First-principles data

AgCr2S4 (Fd-3m) by r2SCAN -> normalized volume derivative of the magnetic moment, (V/M)(dM/dV) 0.65, bulk modulus 86.8 GPa
RhPt2 (I4/mmm) by r2SCAN -> normalized volume derivative of the magnetic moment, (V/M)(dM/dV) 2.72, bulk modulus 251 GPa
Ag2RuF8 (C2/m) by r2SCAN -> normalized volume derivative of the magnetic moment, (V/M)(dM/dV) 0.20, bulk modulus 32.2 GPa
AlCoPtZn (F-43m) by r2SCAN -> normalized volume derivative of the magnetic moment, (V/M)(dM/dV) 1.33, bulk modulus 171 GPa
Cr3GaSe8V (R3m) by r2SCAN -> normalized volume derivative of the magnetic moment, (V/M)(dM/dV) 0.42, bulk modulus 57.9 GPa
CoFe2Pt5 (Pbam) by r2SCAN -> normalized volume derivative of the magnetic moment, (V/M)(dM/dV) 0.40, bulk modulus 234 GPa
TiAu2Zn (P4/mmm) by r2SCAN -> normalized volume derivative of the magnetic moment, (V/M)(dM/dV) 0.86, bulk modulus 141 GPa
Sr2Ni2ZrS5 (C2/m) by r2SCAN -> normalized volume derivative of the magnetic moment, (V/M)(dM/dV) 1.59, bulk modulus 63.0 GPa
Ti5Rh6Sn (Immm) by r2SCAN -> normalized volume derivative of the magnetic moment, (V/M)(dM/dV) 0.88, bulk modulus 202 GPa
ordered Hf0.25Zr0.5Ti0.25 (I-4m2) by r2SCAN -> normalized volume derivative of the magnetic moment, (V/M)(dM/dV) 9.42, bulk modulus 91.0 GPa
Gd(OH)2Cl (P21/m) by r2SCAN -> normalized volume derivative of the magnetic moment, (V/M)(dM/dV) 0.00, bulk modulus 46.9 GPa
Co2CrMn3O24P6 (P1) by r2SCAN+U -> normalized volume derivative of the magnetic moment, (V/M)(dM/dV) 0.24, bulk modulus 147 GPa